Computed values

Task: estimate the LDA result for Nb₃WS₈ [R-3m, no. 166] (remark: doubtful: it includes the strain energy of another functional's geometry).
Answer: alloy formation enthalpy from the R-3m parent compounds NbS₂ and WS₂ 5.018 meV/atom